Simulation summary

- WO2 (P21/c, #14): DFT (r2SCAN) mean W–neighbor distance (7 nearest neighbors) 2.071 angstrom